Simulation summary

We ran r2SCAN meta-GGA on Be<sub>35</sub>MnSe<sub>36</sub> (Cm) and found that its formation energy is -0.85 eV per atom.

In the lab, WO3 (monoclinic, P21/c) shows a formation enthalpy of -842.7 kJ/mol, or -2.184 eV/atom (298 K). When WO<sub>3</sub> (Pbcm) is calculated with HSE06 hybrid DFT, the formation energy is -2.12 eV per atom.